First-principles data

## NbWV2Ge2 [P4mm]
PET-MAD-S 1.6 (machine-learned potential) results
remark: doubtful: the cell is unstable against strain in DFT
incompressibility: 193 GPa

## Al4TeS5 [P1]
PBEsol results
incompressibility: 37 GPa

## Mo3Mn3Ir3SiGe2 [Imm2]
PBEsol results
remark: doubtful
incompressibility: 254 GPa

## HfZr3Zn4 [Im-3m]
MACE-MPA-0 (machine-learned potential) results
incompressibility: 106 GPa